{"compound": "MnSb2F12", "space_group": "P-1, No. 2", "system": "two-dimensional structure, 1 ML", "method": "rVV10", "largest spin moment on one atom [μB]": 4.145}
{"compound": "InYB2N4 (010)", "space_group": "Cm, No. 8", "system": "film thickness 4.3 Å", "method": "GGA-PBEsol", "calculated band gap [eV]": 0.6}
{"compound": "SnGe2O6", "space_group": "C2, No. 5", "method": "GGA-PBE", "static permittivity": 7}
{"compound": "TaSTe", "space_group": "P-6m2, No. 187", "method": "r²SCAN", "remark": "doubtful", "density of states within about 0.4 eV of the Fermi level [states/eV per atom]": 0.798}
{"compound": "Mn2CoGaN (manganese cobalt gallium nitride)", "space_group": "P4/mmm, No. 123", "method": "LDA (VWN)", "net moment [μB per atom]": 0.5}
{"compound": "V2Nb2CN3", "space_group": "Imm2, No. 44", "method": "MACE-MPA-0 (machine-learned potential)", "shear modulus (Hill average) [GPa]": 105.9, "Young's modulus (Hill average) [GPa]": 285.1, "Poisson's ratio (Hill average)": 0.346, "longitudinal speed of sound in a polycrystal [km/s]": 8.014, "transverse speed of sound in a polycrystal [km/s]": 3.885, "elastic Debye temperature [K]": 601.1}
{"compound": "chromium(II) bromide", "space_group": "C2/m, No. 12", "system": "two-dimensional structure, 1 ML", "method": "PBE+D3(BJ)", "remark": "not the ground state", "calculated band gap [eV]": 0.5}
{"compound": "Pb4TeSSe2 (110)", "space_group": "P4mm, No. 99", "system": "film thickness 15.4 Å", "method": "HSE", "ionization potential [eV]": 4.6}
{"compound": "stannite ZnCu2GeTe4", "system": "cadmium-for-copper substitution (Cd_Cu), 1 in every 8 substituted", "method": "r²SCAN", "lattice constant a [Å]": 6.095, "lattice constant c [Å]": 12.06, "mean distance from the doped site to its 4 nearest neighbours [Å]": 2.793, "change in volume per atom [%]": 2.891}
{"compound": "Mo2S3Se", "space_group": "Pmn21", "system": "P substituting for S (site 3 of 3), 16.7% P", "method": "PBE+D3(BJ)", "lattice constant a [Å]": 3.206, "lattice constant b [Å]": 11.85, "lattice constant c [Å]": 5.544, "mean distance from the doped site to its 3 nearest neighbours [Å]": 2.410, "change in volume per atom [%]": -2.880}
{"compound": "InGa2AlSb4 (indium gallium aluminum antimonide)", "space_group": "Pmm2, No. 25", "system": "neutral missing antimony atom (v_Sb) (next to 2 Ga and 2 In), in-plane biaxial strain of -1.6%, (001)-oriented ({001} in the tetragonal setting), supercell size 32 atoms", "method": "PBE+rVV10L", "calculated gap between filled and empty levels [eV]": 0.000}
{"compound": "CaBa2NSb", "space_group": "P4/mmm, No. 123", "method": "MACE-MPA-0+D3(BJ) (machine-learned potential)", "remark": "doubtful: the cell and its end members may not have kept one structure", "energy of mixing from Ca3NSb and Ba3NSb in the Pm-3m structure [meV/atom]": 79.92}
{"compound": "Ga2NAs (11-20)", "space_group": "P3m1, No. 156", "system": "film thickness 3.6 Å", "method": "GGA-PBEsol", "electron affinity [eV]": 3.3}
{"compound": "NaSb", "space_group": "P21/c", "system": "(001) surface, 11.2 Å film", "method": "GGA-PBE", "electron affinity [eV]": 2.7}
{"compound": "SnGe2SeTe2", "space_group": "P3m1, No. 156", "method": "MACE-MPA-0 (machine-learned potential)", "volume [Å³ per atom]": 29}
{"compound": "GeCrTe3", "system": "Sb substituting for Ge in a sheet, 1 in 6", "method": "HSE03", "remark": "doubtful", "electron affinity [eV]": 4.9}